First-principles data

hexagonal LiZnSb, temperature: 300, mass of: Li, mass: 1.0 by Boltzmann equation in r2SCAN, with Li's mass set to 1 -> κ$_l$,avg (300 K, BTE, r2SCAN, mass of one element modified) 4.12 W m-1 K-1, maximum directional κ$_L$ at 300 K from the r2SCAN phonon Boltzmann transport equation with one element's mass modified 4.65 W m-1 K-1, minimum over directions of the lattice thermal conductivity κ$_l$ at 300 K from r2SCAN Boltzmann transport with mass substitution on one element 3.86 W m-1 K-1, ratio of κ$_{ph}$ along the most conductive direction to that along the least conductive at 300 K with one element assigned a different mass (Boltzmann transport, r²SCAN meta-GGA) 1.20, mean phonon thermal conductivity of the isotopically pure crystal at 300 K from the Boltzmann transport equation in r2SCAN, with the mass of one element altered 4.17 W m-1 K-1, average phonon linewidth-to-frequency ratio at 300 K from the r2SCAN Boltzmann transport equation with the mass of one element modified 5.89 %
ordered ZnSe$_{0.5}$S$_{0.5}$ [P3m1], temperature: 300, mass of: Zn, mass: 112.4 by Boltzmann equation in r2SCAN+rVV10, with Zn's mass set to 112.4 -> κ$_l$,avg (300 K, BTE, r2SCAN, mass of one element modified) 25.47 W m-1 K-1, maximum directional κ$_L$ at 300 K from the r2SCAN phonon Boltzmann transport equation with one element's mass modified 27.24 W m-1 K-1, minimum over directions of the lattice thermal conductivity κ$_l$ at 300 K from r2SCAN Boltzmann transport with mass substitution on one element 24.59 W m-1 K-1, ratio of κ$_{ph}$ along the most conductive direction to that along the least conductive at 300 K with one element assigned a different mass (Boltzmann transport, r²SCAN meta-GGA) 1.11, mean phonon thermal conductivity of the isotopically pure crystal at 300 K from the Boltzmann transport equation in r2SCAN, with the mass of one element altered 27.23 W m-1 K-1, average phonon linewidth-to-frequency ratio at 300 K from the r2SCAN Boltzmann transport equation with the mass of one element modified 1.68 %
HgCd$_2$O$_3$ [R$\bar{3}$m], temperature: 300, mass of: Hg, mass: 50.0 by Boltzmann equation in r2SCAN, with Hg's mass set to 50 -> κ$_l$,avg (300 K, BTE, r2SCAN, mass of one element modified) 6.40 W m-1 K-1, maximum directional κ$_L$ at 300 K from the r2SCAN phonon Boltzmann transport equation with one element's mass modified 7.90 W m-1 K-1, minimum over directions of the lattice thermal conductivity κ$_l$ at 300 K from r2SCAN Boltzmann transport with mass substitution on one element 5.66 W m-1 K-1, ratio of κ$_{ph}$ along the most conductive direction to that along the least conductive at 300 K with one element assigned a different mass (Boltzmann transport, r²SCAN meta-GGA) 1.40, mean phonon thermal conductivity of the isotopically pure crystal at 300 K from the Boltzmann transport equation in r2SCAN, with the mass of one element altered 6.46 W m-1 K-1, average phonon linewidth-to-frequency ratio at 300 K from the r2SCAN Boltzmann transport equation with the mass of one element modified 4.14 %
β-Al$_2$TiO$_5$ [Cmcm], temperature: 300, grain: 20, mass of: Ti, mass: 183.8 by Boltzmann equation in r2SCAN, with Ti's mass set to 183.8 -> κ$_l$,avg (300 K, BTE, r2SCAN, mass of one element modified) 10.24 W m-1 K-1, maximum directional κ$_L$ at 300 K from the r2SCAN phonon Boltzmann transport equation with one element's mass modified 10.87 W m-1 K-1, minimum over directions of the lattice thermal conductivity κ$_l$ at 300 K from r2SCAN Boltzmann transport with mass substitution on one element 9.06 W m-1 K-1, ratio of κ$_{ph}$ along the most conductive direction to that along the least conductive at 300 K with one element assigned a different mass (Boltzmann transport, r²SCAN meta-GGA) 1.20, mean phonon thermal conductivity of the isotopically pure crystal at 300 K from the Boltzmann transport equation in r2SCAN, with the mass of one element altered 10.35 W m-1 K-1, average phonon linewidth-to-frequency ratio at 300 K from the r2SCAN Boltzmann transport equation with the mass of one element modified 2.57 %
B3 BeTe, temperature: 300, mass of: Be, mass: 40.0 by Boltzmann equation in r2SCAN, with Be's mass set to 40 -> κ$_l$,avg (300 K, BTE, r2SCAN, mass of one element modified) 47.64 W m-1 K-1, maximum directional κ$_L$ at 300 K from the r2SCAN phonon Boltzmann transport equation with one element's mass modified 47.64 W m-1 K-1, minimum over directions of the lattice thermal conductivity κ$_l$ at 300 K from r2SCAN Boltzmann transport with mass substitution on one element 47.64 W m-1 K-1, ratio of κ$_{ph}$ along the most conductive direction to that along the least conductive at 300 K with one element assigned a different mass (Boltzmann transport, r²SCAN meta-GGA) 1.00, mean phonon thermal conductivity of the isotopically pure crystal at 300 K from the Boltzmann transport equation in r2SCAN, with the mass of one element altered 52.12 W m-1 K-1, average phonon linewidth-to-frequency ratio at 300 K from the r2SCAN Boltzmann transport equation with the mass of one element modified 0.39 %
Ga4SnSb2Se [I-42m], temperature: 300, mass of: Ga, mass: 27.0 by Boltzmann equation in r2SCAN+rVV10, with Ga's mass set to 27 -> κ$_l$,avg (300 K, BTE, r2SCAN, mass of one element modified) 16.53 W m-1 K-1, maximum directional κ$_L$ at 300 K from the r2SCAN phonon Boltzmann transport equation with one element's mass modified 17.60 W m-1 K-1, minimum over directions of the lattice thermal conductivity κ$_l$ at 300 K from r2SCAN Boltzmann transport with mass substitution on one element 14.40 W m-1 K-1, ratio of κ$_{ph}$ along the most conductive direction to that along the least conductive at 300 K with one element assigned a different mass (Boltzmann transport, r²SCAN meta-GGA) 1.22, mean phonon thermal conductivity of the isotopically pure crystal at 300 K from the Boltzmann transport equation in r2SCAN, with the mass of one element altered 17.05 W m-1 K-1, average phonon linewidth-to-frequency ratio at 300 K from the r2SCAN Boltzmann transport equation with the mass of one element modified 0.64 %
LiCaAs [Pnma], temperature: 300, mass of: Li, mass: 23.0 by Boltzmann equation in r2SCAN+rVV10, with Li's mass set to 23 -> κ$_l$,avg (300 K, BTE, r2SCAN, mass of one element modified) 3.99 W m-1 K-1, maximum directional κ$_L$ at 300 K from the r2SCAN phonon Boltzmann transport equation with one element's mass modified 4.86 W m-1 K-1, minimum over directions of the lattice thermal conductivity κ$_l$ at 300 K from r2SCAN Boltzmann transport with mass substitution on one element 3.48 W m-1 K-1, ratio of κ$_{ph}$ along the most conductive direction to that along the least conductive at 300 K with one element assigned a different mass (Boltzmann transport, r²SCAN meta-GGA) 1.39, mean phonon thermal conductivity of the isotopically pure crystal at 300 K from the Boltzmann transport equation in r2SCAN, with the mass of one element altered 4.12 W m-1 K-1, average phonon linewidth-to-frequency ratio at 300 K from the r2SCAN Boltzmann transport equation with the mass of one element modified 1.10 %
CuAlTe2 [I-42d], temperature: 300, mass of: Al, mass: 69.7 by Boltzmann equation in r2SCAN+rVV10, with Al's mass set to 69.7 -> κ$_l$,avg (300 K, BTE, r2SCAN, mass of one element modified) 12.34 W m-1 K-1, maximum directional κ$_L$ at 300 K from the r2SCAN phonon Boltzmann transport equation with one element's mass modified 12.61 W m-1 K-1, minimum over directions of the lattice thermal conductivity κ$_l$ at 300 K from r2SCAN Boltzmann transport with mass substitution on one element 12.21 W m-1 K-1, ratio of κ$_{ph}$ along the most conductive direction to that along the least conductive at 300 K with one element assigned a different mass (Boltzmann transport, r²SCAN meta-GGA) 1.03, mean phonon thermal conductivity of the isotopically pure crystal at 300 K from the Boltzmann transport equation in r2SCAN, with the mass of one element altered 12.54 W m-1 K-1, average phonon linewidth-to-frequency ratio at 300 K from the r2SCAN Boltzmann transport equation with the mass of one element modified 1.04 %
cubic BaSnO$_3$ [Pm$\bar{3}$m], temperature: 300, mass of: Ba, mass: 40.0 by Boltzmann equation in r2SCAN, with Ba's mass set to 40 -> κ$_l$,avg (300 K, BTE, r2SCAN, mass of one element modified) 11.26 W m-1 K-1, maximum directional κ$_L$ at 300 K from the r2SCAN phonon Boltzmann transport equation with one element's mass modified 11.26 W m-1 K-1, minimum over directions of the lattice thermal conductivity κ$_l$ at 300 K from r2SCAN Boltzmann transport with mass substitution on one element 11.26 W m-1 K-1, ratio of κ$_{ph}$ along the most conductive direction to that along the least conductive at 300 K with one element assigned a different mass (Boltzmann transport, r²SCAN meta-GGA) 1.00, mean phonon thermal conductivity of the isotopically pure crystal at 300 K from the Boltzmann transport equation in r2SCAN, with the mass of one element altered 11.45 W m-1 K-1, average phonon linewidth-to-frequency ratio at 300 K from the r2SCAN Boltzmann transport equation with the mass of one element modified 1.86 %
Mg$_2$Si$_2$AsP$_3$ [C2], temperature: 300, mass of: As, mass: 207.0 by Boltzmann equation in r2SCAN, with As's mass set to 207 -> κ$_l$,avg (300 K, BTE, r2SCAN, mass of one element modified) 14.08 W m-1 K-1, maximum directional κ$_L$ at 300 K from the r2SCAN phonon Boltzmann transport equation with one element's mass modified 15.96 W m-1 K-1, minimum over directions of the lattice thermal conductivity κ$_l$ at 300 K from r2SCAN Boltzmann transport with mass substitution on one element 12.75 W m-1 K-1, ratio of κ$_{ph}$ along the most conductive direction to that along the least conductive at 300 K with one element assigned a different mass (Boltzmann transport, r²SCAN meta-GGA) 1.25, mean phonon thermal conductivity of the isotopically pure crystal at 300 K from the Boltzmann transport equation in r2SCAN, with the mass of one element altered 14.24 W m-1 K-1, average phonon linewidth-to-frequency ratio at 300 K from the r2SCAN Boltzmann transport equation with the mass of one element modified 0.67 %
Cs$_4$IrO$_4$ [C2/m], temperature: 300, mass of: Cs, mass: 39.1 by Boltzmann equation in r2SCAN, with Cs's mass set to 39.1 (remark: without scattering by spins) -> κ$_l$,avg (300 K, BTE, r2SCAN, mass of one element modified) 1.29 W m-1 K-1, maximum directional κ$_L$ at 300 K from the r2SCAN phonon Boltzmann transport equation with one element's mass modified 1.52 W m-1 K-1, minimum over directions of the lattice thermal conductivity κ$_l$ at 300 K from r2SCAN Boltzmann transport with mass substitution on one element 0.88 W m-1 K-1, ratio of κ$_{ph}$ along the most conductive direction to that along the least conductive at 300 K with one element assigned a different mass (Boltzmann transport, r²SCAN meta-GGA) 1.72, mean phonon thermal conductivity of the isotopically pure crystal at 300 K from the Boltzmann transport equation in r2SCAN, with the mass of one element altered 1.29 W m-1 K-1, a-axis lattice thermal conductivity κ$_{lat}$ at 300 K with mass substitution on one element (r2SCAN, phonon BTE) 1.03 W m-1 K-1
MgBeTe2 [I-42d], temperature: 300, mass of: Mg, mass: 60.0 by Boltzmann equation in r2SCAN, with Mg's mass set to 60 -> κ$_l$,avg (300 K, BTE, r2SCAN, mass of one element modified) 10.37 W m-1 K-1, maximum directional κ$_L$ at 300 K from the r2SCAN phonon Boltzmann transport equation with one element's mass modified 10.89 W m-1 K-1, minimum over directions of the lattice thermal conductivity κ$_l$ at 300 K from r2SCAN Boltzmann transport with mass substitution on one element 9.35 W m-1 K-1, ratio of κ$_{ph}$ along the most conductive direction to that along the least conductive at 300 K with one element assigned a different mass (Boltzmann transport, r²SCAN meta-GGA) 1.16, mean phonon thermal conductivity of the isotopically pure crystal at 300 K from the Boltzmann transport equation in r2SCAN, with the mass of one element altered 10.87 W m-1 K-1, average phonon linewidth-to-frequency ratio at 300 K from the r2SCAN Boltzmann transport equation with the mass of one element modified 0.64 %
Sr$_3$GeN$_3$ [R$\bar{3}$], temperature: 300, mass of: N, mass: 30.6 by Boltzmann equation in r2SCAN, with N's mass set to 30.6 -> κ$_l$,avg (300 K, BTE, r2SCAN, mass of one element modified) 3.73 W m-1 K-1, maximum directional κ$_L$ at 300 K from the r2SCAN phonon Boltzmann transport equation with one element's mass modified 3.85 W m-1 K-1, minimum over directions of the lattice thermal conductivity κ$_l$ at 300 K from r2SCAN Boltzmann transport with mass substitution on one element 3.51 W m-1 K-1, ratio of κ$_{ph}$ along the most conductive direction to that along the least conductive at 300 K with one element assigned a different mass (Boltzmann transport, r²SCAN meta-GGA) 1.10, mean phonon thermal conductivity of the isotopically pure crystal at 300 K from the Boltzmann transport equation in r2SCAN, with the mass of one element altered 3.75 W m-1 K-1, average phonon linewidth-to-frequency ratio at 300 K from the r2SCAN Boltzmann transport equation with the mass of one element modified 1.85 %
AgAl$_3$As$_2$Te$_2$ [P$\bar{4}$m2], temperature: 300, mass of: As, mass: 168.0 by Boltzmann equation in r2SCAN+rVV10, with As's mass set to 168 -> κ$_l$,avg (300 K, BTE, r2SCAN, mass of one element modified) 3.04 W m-1 K-1, maximum directional κ$_L$ at 300 K from the r2SCAN phonon Boltzmann transport equation with one element's mass modified 3.97 W m-1 K-1, minimum over directions of the lattice thermal conductivity κ$_l$ at 300 K from r2SCAN Boltzmann transport with mass substitution on one element 1.18 W m-1 K-1, ratio of κ$_{ph}$ along the most conductive direction to that along the least conductive at 300 K with one element assigned a different mass (Boltzmann transport, r²SCAN meta-GGA) 3.36, mean phonon thermal conductivity of the isotopically pure crystal at 300 K from the Boltzmann transport equation in r2SCAN, with the mass of one element altered 3.07 W m-1 K-1, average phonon linewidth-to-frequency ratio at 300 K from the r2SCAN Boltzmann transport equation with the mass of one element modified 2.07 %
LaHBr2 [P63/mmc], temperature: 300, mass of: H, mass: 6.0 by Boltzmann equation in r2SCAN+rVV10, with H's mass set to 6 -> κ$_l$,avg (300 K, BTE, r2SCAN, mass of one element modified) 6.25 W m-1 K-1, maximum directional κ$_L$ at 300 K from the r2SCAN phonon Boltzmann transport equation with one element's mass modified 8.77 W m-1 K-1, minimum over directions of the lattice thermal conductivity κ$_l$ at 300 K from r2SCAN Boltzmann transport with mass substitution on one element 1.22 W m-1 K-1, ratio of κ$_{ph}$ along the most conductive direction to that along the least conductive at 300 K with one element assigned a different mass (Boltzmann transport, r²SCAN meta-GGA) 7.21, mean phonon thermal conductivity of the isotopically pure crystal at 300 K from the Boltzmann transport equation in r2SCAN, with the mass of one element altered 6.32 W m-1 K-1, average phonon linewidth-to-frequency ratio at 300 K from the r2SCAN Boltzmann transport equation with the mass of one element modified 0.92 %
Ag$_2$CdGeS$_4$ [Pna2$_1$], temperature: 300, mass of: S, mass: 24.0 by Boltzmann equation in r2SCAN, with S's mass set to 24 -> κ$_l$,avg (300 K, BTE, r2SCAN, mass of one element modified) 0.47 W m-1 K-1, maximum directional κ$_L$ at 300 K from the r2SCAN phonon Boltzmann transport equation with one element's mass modified 0.51 W m-1 K-1, minimum over directions of the lattice thermal conductivity κ$_l$ at 300 K from r2SCAN Boltzmann transport with mass substitution on one element 0.43 W m-1 K-1, ratio of κ$_{ph}$ along the most conductive direction to that along the least conductive at 300 K with one element assigned a different mass (Boltzmann transport, r²SCAN meta-GGA) 1.18, mean phonon thermal conductivity of the isotopically pure crystal at 300 K from the Boltzmann transport equation in r2SCAN, with the mass of one element altered 0.48 W m-1 K-1, average phonon linewidth-to-frequency ratio at 300 K from the r2SCAN Boltzmann transport equation with the mass of one element modified 5.04 %